C4H4CdN6S4 (C2/c, monoclinic)
functional: r2SCAN+rVV10
B/G: 3.31
v_l: 3.48 km s⁻¹
transverse acoustic velocity: 1.61 km s⁻¹
average sound velocity: 1.82 km s⁻¹
Debye temperature θ_D: 227 K
κ_ph,min: 0.66 W m⁻¹ K⁻¹

CsRbSnZn (P21/m, monoclinic)
functional: r2SCAN
B/G: 2.29
v_l: 2.30 km s⁻¹
transverse acoustic velocity: 1.21 km s⁻¹
average sound velocity: 1.35 km s⁻¹
Debye temperature θ_D: 116 K
κ_ph,min: 0.22 W m⁻¹ K⁻¹

Sc3SiTe2 (C2/m, monoclinic)
functional: r2SCAN
remark: metallic, and in good metals electrons carry most of the heat
B/G: 1.56
v_l: 5.17 km s⁻¹
transverse acoustic velocity: 3.04 km s⁻¹
average sound velocity: 3.37 km s⁻¹
Debye temperature θ_D: 348 K
κ_ph,min: 0.75 W m⁻¹ K⁻¹

CaGaAlSe4 (P4/nbm)
functional: r2SCAN+rVV10
B/G: 1.73
v_l: 4.03 km s⁻¹
transverse acoustic velocity: 2.30 km s⁻¹
average sound velocity: 2.56 km s⁻¹
Debye temperature θ_D: 261 K
κ_ph,min: 0.57 W m⁻¹ K⁻¹

BiK2RbSe3 (P213, cubic)
functional: r2SCAN+rVV10
B/G: 1.76
v_l: 2.63 km s⁻¹
transverse acoustic velocity: 1.49 km s⁻¹
average sound velocity: 1.66 km s⁻¹
Debye temperature θ_D: 153 K
κ_ph,min: 0.30 W m⁻¹ K⁻¹

BiScSe (P4/nmm)
functional: r2SCAN+rVV10
remark: metallic, and in good metals electrons carry most of the heat
B/G: 1.57
v_l: 3.74 km s⁻¹
transverse acoustic velocity: 2.19 km s⁻¹
average sound velocity: 2.43 km s⁻¹
Debye temperature θ_D: 247 K
κ_ph,min: 0.53 W m⁻¹ K⁻¹

Cu2Sb-type AsFeMn
functional: r2SCAN
remark: metallic, and in good metals electrons carry most of the heat
B/G: 1.86
v_l: 4.86 km s⁻¹
transverse acoustic velocity: 2.72 km s⁻¹
average sound velocity: 3.03 km s⁻¹
Debye temperature θ_D: 369 K
κ_ph,min: 0.96 W m⁻¹ K⁻¹

NaV3(PO4)3 (Ima2)
functional: r2SCAN+U
B/G: 1.66
v_l: 7.40 km s⁻¹
transverse acoustic velocity: 4.28 km s⁻¹
average sound velocity: 4.75 km s⁻¹
Debye temperature θ_D: 620 K
κ_ph,min: 1.7 W m⁻¹ K⁻¹

YIrPdGe2 (I-4m2)
functional: r2SCAN
remark: metallic, and in good metals electrons carry most of the heat
B/G: 3.33
v_l: 4.43 km s⁻¹
transverse acoustic velocity: 2.05 km s⁻¹
average sound velocity: 2.31 km s⁻¹
Debye temperature θ_D: 263 K
κ_ph,min: 0.70 W m⁻¹ K⁻¹

K2PtS2 (Immm)
functional: r2SCAN
B/G: 1.87
v_l: 3.86 km s⁻¹
transverse acoustic velocity: 2.16 km s⁻¹
average sound velocity: 2.40 km s⁻¹
Debye temperature θ_D: 247 K
κ_ph,min: 0.54 W m⁻¹ K⁻¹

MnSe6Ti2 (C2/m, monoclinic)
functional: r2SCAN+rVV10
remark: metallic, and in good metals electrons carry most of the heat
B/G: 1.66
v_l: 3.44 km s⁻¹
transverse acoustic velocity: 1.99 km s⁻¹
average sound velocity: 2.21 km s⁻¹
Debye temperature θ_D: 235 K
κ_ph,min: 0.53 W m⁻¹ K⁻¹

MgZn8 (I4/mmm)
functional: r2SCAN
remark: metallic, and in good metals electrons carry most of the heat
B/G: 6.78
v_l: 3.74 km s⁻¹
transverse acoustic velocity: 1.31 km s⁻¹
average sound velocity: 1.49 km s⁻¹
Debye temperature θ_D: 181 K
κ_ph,min: 0.59 W m⁻¹ K⁻¹